First-principles data

Within HSE06, Ni4Mo4O17(O2) (P1, #1) is found to have a computed Eg^dir of 2.19 eV.